Simulation summary

formula, space group, case, method, remark, result
cyclo[CCCCHCH](ads) → CCHCHCC(ads) on the Al-terminated (100) surface of RuAl, -, -, harmonic transition-state theory on r2SCAN+rVV10//rev-vdW-DF2, the same calculation in rev-vdW-DF2 missed its lab check on barriers, "200 °C forward rate constant, log10(k/s⁻¹) -1.6; 300 °C forward rate constant, log10(k/s⁻¹) 1.0; 400 °C forward rate constant, log10(k/s⁻¹) 2.9; log₁₀ of the backward rate constant k_b (s⁻¹) at 300 °C 5.5"
rutile TiO2, P42/mnm, "Ag on Ti's site, net spin 1 μB at charge -2 and 0 μB at charge -3", DD-r2SCAN, depends on the cell's size, ΔQ (-2/-3) 1.70 amu^½ Å; ΔR_max between charge states -2 and -3 0.16 angstrom
Co adatom on suspended graphene with a double vacancy in which 4 of the edge carbons are substituted by O, -, "where it lands, in a periodic sheet of 70 atoms", r2SCAN+rVV10, -, vacuum level on the atom's side minus Fermi level 4.12 eV
cubic zinc-blende AlN with 4.17% of the cations substituted by Mg and 2.08% by Ta, -, "stress-free, one quasi-random Al45Mg2TaN48 cell", r2SCAN+rVV10, -, effective coordination number (ECN) of N 4.0; average first-shell bond length of N 1.897 angstrom
boron nitride (BN), F-43m, "nitrogen monovacancy (V_N), charge +3, no free-carrier scattering, 1e20 defects/cm³", HSE06 (partly with r2SCAN force constants) + T-matrix and Boltzmann transport, the same calculation in r2SCAN missed its lab check on dopants that give free carriers; the defect's scattering is probably a little low; a lower structure may have been missed; this charge state may not be the stable one, reduction in lattice thermal conductivity at room temperature 68 %; extra thermal resistivity at room temperature 2.3 m K/kW
amorphous SiO₂ surface bearing 1.4 free OH groups per square nanometer, -, "etch step (*O)3Si(OH) + HCl(g) → (*O)3SiCl + H2O(g) (HCl replacing OH), at the Si that starts bonded to O at 1.62, O at 1.63, O at 1.65 and O at 1.66 Å, whose 1.62 Å bond breaks, 1.45 nm² cell", r2SCAN+rVV10, "one patch of a glass that a learned potential made; one site of one small amorphous model; the surface is metastable, as it has a lower form", "change in outward dipole moment per cell after the reaction step and removal of any gaseous product, relative to the surface before the step 0.02 e Å"
gaseous SbMe2(NHMe)⁺, -, "doublet, cation of: dimethyl(methylamido)antimony", ωB97X-D3(BJ), -, Sb Hirshfeld charge 0.62 e; stockholder (Hirshfeld) charge on each methyl ligand 0.08 e; Hirshfeld charge on the methylamido ligand 0.20 e; Sb Hirshfeld spin population 0.38; sum of Hirshfeld atomic spin populations within each CH3 ligand 0.1; Hirshfeld spin population on the methylamido ligand 0.43
nickel monoaluminide (NiAl), Pm-3m, "isolated [110] wire in vacuum, 1.15 nm in diameter,, 36 atoms per repeat, as Al18Ni18, 300 K, current along the wire", RPBE on rescaled r2SCAN geometries, "not checked against measurements; functionals differ widely on its moments; its moments gain little, and may vanish with more k-points", ballistic electrical conductance for a chemical potential shift of -0.2 eV 10.5 G₀; ballistic electrical conductance for a chemical potential shift of -0.1 eV 12.3 G₀; ballistic electrical conductance for a chemical potential shift of +0.1 eV 10.1 G₀; ballistic electrical conductance for a chemical potential shift of +0.2 eV 9.97 G₀
ZnInGaO4, R3m, Mg on In's site, DD-RSH-CAM, the carriers may be the host's own; a charge may not be stable; this method missed its lab check, highest stable defect charge state 1 e
gas-phase dissociation ZrCpMe⁺ → ZrMe⁺ + Cp, -, -, ωB97M-V//ωB97X-D3(BJ), not checked against measurements, ΔE of dissociation at 0 K 4.98 eV
ruthenium (Ru), P6₃/mmc, "isolated [2-1-10] wire in vacuum, 1.51 nm in diameter,, 36 atoms per repeat, 300 K, current along the wire", r²SCAN, "not checked against measurements; magnetic here, unlike the bulk, perhaps spuriously; functionals differ widely on its moments; its moments gain little, and may vanish with more k-points; the k-mesh may miscount a channel", conductance in the ballistic limit 30.3 G₀; ballistic Landauer conductance per cross-sectional area G/A 1.30 ×10¹⁵ S/m²; ratio of ballistic conductance per cross-sectional area to that of the bulk 0.894; fraction of bulk conductivity at the same constant scattering time 0.608; ratio of majority-spin to total ballistic conductance 50 %
the first transition state in the aqueous cleavage of the Si-Si bond of SiHF2-SiH3 (a cluster model of silicon) by HF, -, "3 further explicit waters, etchant at 1 mol/L, associative path; at this point: Si-F forms and 2 H transfers", B3LYP-D4/C-PCM, -, Si–Si(leaving group) distance 2.343 angstrom; imaginary frequency magnitude 77 cm⁻¹; length of the forming Si–F bond 2.497 angstrom; angle between the incoming and leaving groups at the reaction center 76 degrees
C-doped Σ13 (510)[001] symmetric tilt grain boundary in bcc Mo, -, one solute atom per 0.76 nm², r²SCAN, not checked against measurements, "ΔE_seg,FS from interstitial bulk Mo, minimum-energy site on either fracture surface, negative if bound -2.94 eV"
β-Si₃N₄(0001) with a mixed termination of 6.0 OH nm⁻² and 6.0 NH nm⁻², -, "etch step (*N)SiF3 + HF(g) + HF(g) → *NH + HF(g) + SiF4(g) (HF breaking the last Si-N back bond, with a second HF as the proton's relay; once the site has reacted with 2 HF), 1.50 nm² cell", transition-state theory on rev-vdW-DF2//r2SCAN+rVV10, "r2SCAN+rVV10 missed its lab check on barriers; the surface is metastable, as it has a lower form", decadic logarithm of the barrier-crossing rate constant in s⁻¹ from the adsorbed state at 25 °C -11.2; decadic logarithm of the barrier-crossing rate constant in s⁻¹ from the adsorbed state at 250 °C -1.4; decadic logarithm of the barrier-crossing rate constant in s⁻¹ from the adsorbed state at 600 °C 3.8
substrate-free film of 10 cation layers cut parallel to (0001) from a wurtzite-type GaN crystal (P63mc), -, "2×2 cell, with 3 × (OH⁻ added on the positive face and H⁺ added on the negative face) per 35 Å² cell", r2SCAN+rVV10, not checked against measurements, average cation Bader charge in cation layer 7 (counted from the positive polar surface) 1.62 e; average cation Bader charge in cation layer 8 (counted from the positive polar surface) 1.62 e; average cation Bader charge in cation layer 9 (counted from the positive polar surface) 1.62 e; average cation Bader charge in cation layer 10 (counted from the positive polar surface) 1.63 e
clean Ta(110) single-crystal surface, -, "ordered monolayer of the thiol C4H10S (R-SH → RS* + ½ H2, R = butyl), 5.21 molecules per nm², 2 per cell", BEEF-vdW on rev-vdW-DF2 geometries, not checked against measurements, "per-molecule reaction energy ΔE_r (from the uncoated surface and gaseous reactant, ΔE_r < 0 favorable) -2.43 eV; bare-substrate work function 5.01 eV"